tetragonal Al1 Mg1 Rh2 in P4/mmm was studied in LAK (remark: doubtful: it includes the strain energy of another functional's geometry), where its formation energy per atom equals -0.87 eV/atom. Within PET-OMat-S (machine-learned potential), trigonal Ca1 Cu1 La1 Zn1 in P3m1 is found to have a lowest optical phonon frequency at Γ (imaginary shown as negative) of 70.73 1/cm. Within r2SCAN+rVV10, tetragonal Au2 Pt1 Zn3 in P4/mmm is found to have a V/N of 14.9 Å³/atom. RbTlCuAuI4 in C2 (-0.5% uniaxial strain along [100]) was studied in HSE12s (remark: without LO-TO splitting), where its highest phonon wavenumber at q = 0 (without LO–TO splitting) equals 237 1/cm. Within DFT-LDA, tetragonal Mg1 Zr3 in I4/mmm (-0.75% equibiaxial strain in (001)) is found to have a mean magnitude of the group velocity on the Fermi surface of 2.622 10⁵ m/s. tetragonal Ca1 Ge1 Rh1 Si2 in I4mm was studied in HSE, where its V/N equals 17.7 Å³/atom. rhombohedral Mg2 S5 Te2 Zn5 in R3m was studied in GGA-PBEsol, where its G_VRH equals 24.76 GPa, its isotropic Young's modulus in the Voigt–Reuss–Hill (VRH) scheme equals 65.45 GPa, its elastic modulus C11 equals 96.86 GPa, its elastic modulus C12 equals 46.24 GPa and its elastic modulus C13 equals 39.06 GPa. rhombohedral Bi1 Sc3 Te6 in R3m was studied in TASK, where its calculated E_gap equals 0.88 eV. Within RPA@PBEsol, hexagonal Al1 Au1 Ta1 in P63/mmc (remark: doubtful: it includes the strain energy of another functional's geometry) is found to have a formation energy per atom of -0.22 eV/atom. Within GGA-PBEsol, orthorhombic ordered Ge0.5Si2.5C in Amm2 is found to have a DOS within ~0.2 eV of E_F of 0.146 states/eV per atom. Within DFT-LDA, tetragonal As4 In2 Mg1 Sn1 in I-42m (+1.5% equibiaxial strain in (001)) is found to have a V/N of 27.5 Å³/atom. Within DD-PBE0, tetragonal silver cadmium iodide in P-42m is found to have a calculated E_gap of 3.32 eV. cubic Co4 Hf1 Mo1 in F-43m was studied in r2SCAN+rVV10, where its calculated E_gap equals 0.00 eV. Within DFT-LDA, rhombohedral O9 Sc4 Sr3 in R-3m is found to have a calculated E_gap of 2.71 eV. Within r²SCAN, MnAuF6 in R-3 is found to have a crystal density of 5.824 g/cc, an average nearest-neighbour interatomic distance of 1.873 Å, a unit-cell parameter a of 5.053 Å, a lattice constant c of 14.16 Å and an average distance from the Au site to its 6 nearest neighbors of 2.221 Å. Within GGA-PBEsol, RbMgBiBr6 in P312 (remark: doubtful) is found to have a harmonic average of the effective mass of holes over crystal directions of 6.018 m0. tetragonal ordered ZrSiSe0.25S0.75 in I4mm was studied in PET-OMAD-S (machine-learned potential), where its transverse elastic wave velocity in the polycrystal equals 3.878 km s⁻¹ and its θ_D from elastic constants equals 498.6 K. Within PET-OMat-S (machine-learned potential), Li2CdTi6C3 in Cm is found to have a V/N of 15.0 Å³/atom. Within r²SCAN, monoclinic Al2 O5 Sr2 in C2/m is found to have an electron effective mass of 0.39 m0. Within r2SCAN+SOC, tetragonal Ti1 Zn1 Zr1 in P4/nmm is found to have a DOS within ~0.2 eV of E_F of 1.031 states/eV per atom. Within PET-OMAD-S+D3(BJ) (machine-learned potential), YZnPS in R-3m is found to have a V/N of 20.0 Å³/atom. tetragonal ordered Sc0.4In0.2Ga0.4N in I4mm (in the unit cell of Sc2InAl2N5) was studied in HSE, where its calculated E_gap equals 1.81 eV. Within GGA-PBEsol, monoclinic C1 P2 Rb2 in C2/m is found to have a direction-averaged optical dielectric constant of 3.999, a directionally averaged long-wavelength refractive index of 2.000 and a lowest optical phonon frequency at Γ (imaginary shown as negative) of 12.02 1/cm. CrB-type nickel monoboride (under +4.5% shear between [010] and [100]) was studied in GGA-PBEsol, where its DOS within ~0.2 eV of E_F equals 0.289 states/eV per atom, its mean magnitude of the group velocity on the Fermi surface equals 4.549 10⁵ m/s, its strain energy equals 6.912 meV per atom and its shear stress component equals 6.290 GPa.